DFT results

An O atom (bonded to 1 In and 3 Zn; 3.22 Å from the defect) at interstitial H (charge +1; as a hydroxyl; nearest metals In at 2.6 Å, In at 2.7 Å, In at 2.7 Å, Zn at 2.7 Å and Zn at 3.6 Å) in amorphous InGaZnO4 of low density (5.24 g/cm³) was studied in r²SCAN (remark: not checked against measurements; a learned potential made the glass; without the cell's charged background, about 0.2 eV higher per unit of positive charge; with the core hole its sign may differ), where its initial-state oxygen 1s core-electron binding energy minus its mean value in the film without defects equals 0.58 eV and its initial-state ΔBE(O 1s) vs. the same atom without the defect equals 0.20 eV.